formula; symmetry; case; functional; remark; result
amorphous indium gallium oxide with an atomic In:Ga ratio of 1:5; -; "Ga atom (neighbours O at 1.86, 1.89, 1.91, 2.03 and 2.08 Å; nearest metal Ga at 3.03 Å; 2.99 Å from the defect) at an O vacancy (charge +2; the missing O was bonded to 3 Ga; nearest metals Ga at 1.9 Å, Ga at 2.2 Å, Ga at 2.8 Å, Ga at 3.0 Å and Ga at 3.3 Å)"; r²SCAN; "such values missed their lab check; a learned potential made the glass; includes a lasting rearrangement of the glass"; "nuclear quadrupole coupling constant C_Q of ⁷¹Ga -21.1 MHz; quadrupolar asymmetry 0.46"
bixbyite In2O3; Ia-3; Cr on In's site, C2-symmetric In site, neutral, 3 unpaired electrons; r2SCAN + T-matrix and Boltzmann transport; "this method missed its lab check; leaves out scattering by the defect's spin or reorientation"; "κ_lat(300 K) at a defect concentration of 1×10¹⁷ cm⁻³ 13.4 W/mK; k_L (300 K, defect conc. 1e18 cm⁻³) 13.4 W/mK; 300 K lattice thermal conductivity at a defect density of 1E19 cm-3 13.4 W/mK; κ_L at 300 K with 1 × 10²⁰ defects/cm³ 12.8 W/mK; 300 K lattice thermal conductivity at a defect density of 1E21 cm-3 10.1 W/mK"
8-formula-unit PbTiO₃ perovskite supercell with 4 Zr substituted for Ti; -; SQS (one configuration), zero-stress relaxation, space group Cc; PBEsol; not checked against measurements; "ω_min of the optical phonons at Γ (40-atom cell, nonanalytic term excluded) 33 1/cm; Gamma-point frequency of the top optical branch (40-atom cell, nonanalytic term omitted) 794 1/cm"
a single Pt adatom on Ru(0001) under 1.5% of biaxial compression; -; -; r2SCAN+rVV10; -; "closest Ru separation at the diffusion saddle point (lowest-barrier hop) 2.48 Å; height above the topmost atom of the clean surface at the saddle point of the lowest-barrier hop 2.05 Å; net atomic charge from Bader analysis at the saddle of the easiest hop -0.38 e; magnitude of the Hirshfeld atomic spin population N↑ − N↓ of the adatom at the easiest hop's saddle point 0.00 μ_B"
rutile SnO2; P42/mnm; Ta on Sn's site next to Zn on Sn's site, charge 0, spin 1/2, about Cs symmetry, nucleus: Sn with 6 O at 2.01 to 2.14 Å, 2.14 Å from the atom with the most spin; DD-PBE0 on HSE06 geometries; the isotropic part lacks core polarization; "Fermi contact term of the ¹¹⁹Sn hyperfine interaction 140 MHz; ¹¹⁹Sn dipolar hyperfine coupling T (A∥ = a_iso + 2T) 5.42 MHz"
diamond(100)-(2×1), with one H on each dimer atom, after adsorbing 1.0 O per nm²; -; reaction O(g) → O(surface), 1.01 nm² surface cell; rev-vdW-DF2//r2SCAN+rVV10; "r2SCAN+rVV10 missed its lab check on metals; a rebuilt layer, which a real surface needn't reach"; mean reaction energy between zero coverage and this coverage -4.76 eV
gas-phase reaction MoO2(acac)2 + cyclo[NHSiH2NHSiH2] → MoO2(NHSiH2NHSiH2OC(CH3)(CHC(O)(CH3)))(acac); -; "second reactant: a molecular model of a silazane ring of two Si; surface modeled: silicon nitride; acac: acetylacetonate"; ωB97X-D3(BJ); a structure keeps a stray imaginary mode; "entropy change of the reaction at 298 K and 1 bar -186.6 J/(mol K); zero-point energy correction to the reaction enthalpy 8.4 kJ mol⁻¹"
oxygen vacancy near the interface between Al₂O₃ and In-terminated InAs(001); -; 1.1 Å into the amorphous Al2O3 from interface 2, the lower cation-terminated (001) face of InAs against Al2O3, at a site bonded to 2 Al + 1 In, Fermi level at the VBM of InAs, against O2 molecules; HSE06; "one site in one model; not converged with the cell's size; a lower structure may be missing; not checked against measurements"; defect formation energy in charge state +2 2.90 eV
amorphous indium zinc oxide with an atomic In:Zn ratio of 1:2; -; "Zn atom (bonded to 3 O; to 4 O without the defect; 2.41 Å from the defect) at an O vacancy holding one H (charge +1; as H on metal; the missing O was bonded to 4 Zn; nearest metals Zn at 1.9 Å, Zn at 1.9 Å, Zn at 2.4 Å, Zn at 3.1 Å and Zn at 3.2 Å)"; LAK on r2SCAN geometries; "such values missed their lab check; a learned potential made the glass"; ⁶⁷Zn C_Q 52.7 MHz
palladium silicide (Pd₂Si); No. 189; Bi diffusing by the vacancy mechanism, substitutional on the Pd site, paired with V_Pd; RPBE on r2SCAN geometries; the same calculation in r2SCAN missed its lab check; Q at fixed vacancy concentration 0.73 eV
Al(C2H5)3 adsorbed on Al-terminated RuAl(100) precovered with 2.5 Me-amd per nm²; -; 1.61 nm² cell, Me-amd: N,N'-dimethylacetamidinate; rev-vdW-DF2; "a rough estimate, and no saddle; the path's top lies elsewhere"; E_pen through the adlayer (relative to the gas phase) 0.25 eV
α-quartz silicon dioxide; -; K-Zr pair (Kᵢ–Zr_Si), charge 0, spin 1/2, about C1 symmetry, nucleus: O with 2 Si at 1.62 Å, 3.31 Å from the atom with the most spin; r2SCAN on HSE06 geometries; "this charge is never the stable one; in a test radical the isotropic part was over 25% off the all-electron value"; "¹⁷O hyperfine coupling (A_xx + A_yy + A_zz)/3 -20.0 MHz; anisotropic part b of the ¹⁷O hyperfine interaction (A∥ = a_iso + 2b) -0.83 MHz"